Simulation summary

| Compound | Symmetry | Theory | Result |
|---|---|---|---|
| La2BiH2I | P-3m1 | r2SCAN | electron DOS mass mde 0.57 mₑ; 300 K effective density of conduction-band states NC 1.1e+19 per cm³; energy separation to the next conduction band 0.33 eV; hole effective mass mh* 3.9 mₑ; density of states effective mass of holes 7.0 mₑ; VB effective density of states at 300 K 4.7e+20 per cm³ |
| HfZr2NiCu2In3 | Amm2 | r2SCAN | 450 nm reflectance 46 %; 550 nm reflectance 52 %; 633 nm reflectance 52 %; 650 nm reflectance 52 % |